First-principles data

| crystal | space group | case | theory | remark | formation energy [eV] |
|---|---|---|---|---|---|
| Sr2ZrTiO6 | C2/m | neutral Ti-on-Zr antisite, 40-atom cell, from the pure elements | SevenNet-l3i5 (machine-learned potential) | - | 0.64 |
| trigonal V2PdAgS4 | P-3m1, No. 164 | neutral Pd-on-Ag antisite (Pd_Ag), 32 atoms per supercell, pure elements as reference | SCAN | doubtful: it includes the strain energy of another functional's geometry | -0.20 |
| Zr3C2Sn MAX phase | - | neutral missing Zr atom (v_Zr) (6-fold site), 36 atoms per supercell, pure elements as reference | HSE06 | doubtful: it includes the strain energy of another functional's geometry | 7.64 |
| monoclinic Ga2AlAsSb2 | Pm, No. 6 | neutral missing Ga atom (v_Ga) (site 4 of 4), 24 atoms per supercell, pure elements as reference | OFR2 | doubtful: it includes the strain energy of another functional's geometry | 2.52 |